DFT results

Sr₃B₆O₁₁(OH)₂ (space group P1̄)
functional: HSE06
theoretical energy gap: 6.9 eV

Y4CoPd3 (space group Pmm2)
functional: r2SCAN
DOS at EF: 0.65 per eV per atom

Au-Al compound Au₄Al (space group Cmmm)
functional: r2SCAN
G: 16.2 GPa
Young's modulus: 46.7 GPa
Poisson's ratio σ: 0.44
ρ: 15 g/cm³
bulk modulus B: 127 GPa
universal anisotropy index A^U: 25
experiment: Au4Al (cubic): density 16.38 g/cm³ (X-ray density from lattice constant)

CaAu₂S₂ (calcium gold sulfide) (space group I4₁/amd)
functional: r2SCAN
energy above the ground-state hull: 82 meV/atom
cohesive energy (E_coh): 3.94 eV atom⁻¹
ρ: 7.41 g/cm³
formation enthalpy with spin-orbit coupling: -0.954 eV atom⁻¹

CaSb₂ (calcium antimonide) (space group Pnma)
functional: r²SCAN+rVV10
formation energy from the elements: -0.7 eV atom⁻¹

Cu-Ti-Ga compound Cu₂TiGa (space group F4̄3m)
functional: r2SCAN
dNN(Cu–Cu): 2.59 Å
NN Cu–Ga separation: 2.59 Å
NN Cu–Ti separation: 2.59 Å

FeCr₂O₄ (iron chromium oxide) (space group I4₁/amd)
functional: r²SCAN+U
magnetic moment: 0.3 μ_B/atom
experiment: FeCr2O4 (spinel, Fd-3m): saturation moment per atom 0.11 μB

CsNpSe2 (space group P63/mmc)
functional: r²SCAN+rVV10
electron DOS mass mde: 0.70 mₑ
Nc at 300 K: 1.5e+19 cm^-3
ΔE to next CB (same spin): 0.22 eV
separation between the spin-up and spin-down conduction band minima: 0.42 eV
effective hole mass: 1.3 mₑ
density of states effective mass of holes: 0.89 mₑ

TmYO2(CN2) (space group P3m1)
functional: r²SCAN shifted to the HSE06 gap
long-wavelength refractive index: 1.94
ε∞: 3.78
n(589 nm): 1.98
long-wavelength birefringence: 0.329
double refraction for 589 nm light: 0.359
V-number: 39

Cr-Ni-Rh compound CrNi₆Rh (space group P6̄m2)
functional: r2SCAN
mean Bader charge on chromium atoms: 0.81 e
mean Bader charge on nickel atoms: -0.09 e
mean Bader charge on rhodium atoms: -0.28 e

C₁₄H₃₀O₂₂S₂Zn (space group P1̄)
functional: r²SCAN+rVV10
electron DOS mass mde: 5.8 mₑ
Nc at 300 K: 3.5e+20 cm^-3
energy offset of the second conduction band from the first: 0.32 eV
effective hole mass: 10 mₑ
density of states effective mass of holes: 10 mₑ
VB effective density of states at 300 K: 8e+20 cm^-3

Pd5Au (space group C2/m)
functional: r2SCAN
volume per atom: 15 Å³/atom

CsRbBeI₄ (cesium rubidium beryllium iodide) (space group P2₁/m)
functional: r²SCAN+rVV10
average Bader volume per Cs atom: 41.3 Å3
average Bader volume per Rb atom: 29.2 Å3
average Bader volume per Be atom: 2.7 Å3
average Bader volume per I atom: 53.7 Å3

SrPb₃Se₄ (strontium lead selenide) (space group I4/mmm)
functional: r²SCAN+rVV10
NN Pb–Se separation: 3.08 Å
NN Sr–Se separation: 3.08 Å

Cs2SrU2O7 (space group I4/mmm)
functional: r²SCAN+U
average Bader volume per Cs atom: 34.4 Å3
average Bader volume per Sr atom: 17.9 Å3
average Bader volume per U atom: 15.3 Å3
average Bader volume per O atom: 15.6 Å3

Ti-Co-Pd compound Ti₆Co₅Pd (space group Immm)
functional: r2SCAN
DOS at EF: 0.79 per eV per atom